Computed values

formula  case  method  remark  infrared intensity I$_{⊥}$ (per cell, field perpendicular to the surface plane) [km/mol]
α-cristobalite SiO$_{2}$(101) surface with 4.9 single silanol groups per nm²  band of the bend of CH bonded to two C and Hf (mixed with the C-C stretch of CH bonded to two C and Hf; the 4th highest in wavenumber of 6 such; 4 modes per cell) at the reacting site after the step O-H* + HfCp2Me2 → O-Hf(C5H5)2Me* + CH4, lateral cell size 1.6 nm²  r2SCAN+rVV10  not checked against measurements; the product may have lower forms  120